{"formula": "methylated a-SiO2 (SiOCH model) with 2.8 Si-CH3 and 1.4 OH per nm²", "case": "reaction [CHO2]* + Ru(tmm)(CO)3 → [CHO2]Ru(tmm)(CO)2* + CO (Ru(tmm)(CO)3 = tricarbonyl(trimethylenemethane)ruthenium) at a full inhibitor layer of HCOOH (bound by HCOOH + OH* → CHO2* + H2O; 1.4 per nm²), lateral cell area: 1.45 nm²", "xc": "r2SCAN+rVV10", "remark": "an unconfirmed saddle; one patch of a glass that a learned potential made; the slab may have a lower form", "Ru–O distance between the reacting atoms in the transition state [Å]": 2.58, "Ru–C distance between the reacting atoms in the transition state [Å]": 2.64}